{"compound": "titanium disilicide", "space_group": "Fddd", "system": "vacancy-mediated Ru diffusion, on Ti's site, paired with a vacancy of Ti, axes a < b < c", "method": "RPBE on r²SCAN geometries", "remark": "not checked against measurements; an upper bound; activation energies built on it missed their lab check", "diffusion barrier along [011] [eV]": 3.96, "upper bound on the migration barrier for three-dimensional diffusion [eV]": 4.42, "energy of the highest solute–vacancy exchange transition state above the lowest-energy solute–vacancy pair [eV]": 3.82}
{"compound": "OH-terminated amorphous HfO2 (6.7 OH nm⁻²)", "system": "surface Hf atom (bonded to 6 O, and to I of the adsorbate; 3.3 Å below the adsorbate-free surface's top heavy atom) beside intact adsorbed EtI, coverage 0.84 per nm²", "method": "r²SCAN ΔSCF on r²SCAN+rVV10 geometries", "remark": "its lab check passed, but had no case like this; one small patch, and a learned potential made the glass; its calibration, in a metal, may not carry over; less sure for a transition metal in a compound", "BE(Hf 4f7/2) relative to E_vac of the surface prior to adsorption (single-line experimental calibration) [eV]": 20.76}